Q³ α-cristobalite SiO₂(101) surface (4.9 SiOH nm⁻²), band of the O-H stretch of weakly hydrogen-bonded OH bonded to Si (the higher in wavenumber of 2 such; one mode per cell) at the reacting site before the step O-HfCl3* + NH3 → O-HfCl2(NH2)* + HCl (earlier: HfCl4 binds at O-H and loses Cl as HCl), 1.6 nm² surface cell; GGA-PBEsol (remark: such values missed their lab check in r2SCAN+rVV10); harmonic wavenumber: 3611 cm-1
diamond cubic Si (space group Fd-3m), interstitial C next to interstitial N, charge -1, Cs symmetry, local vibrational mode: the 2nd highest of 6; HSE06 at r²SCAN's lattice; harmonic wavenumber (64-site cell, one k-point): 1032 cm-1
β-Si3N4(0001) with 6.0 NH2 and 6.0 NH per nm², band of the antisymmetric Si-N stretch of NH bonded to two Si (one mode per cell) at the reacting site after the step N-H* + SiMe2(NMe2)2 → N-SiMe(NMe2)2* + CH4, 1.5 nm² cell; rev-vdW-DF2 (remark: such values missed their lab check in r2SCAN+rVV10; the product may have lower forms); harmonic wavenumber: 908 cm-1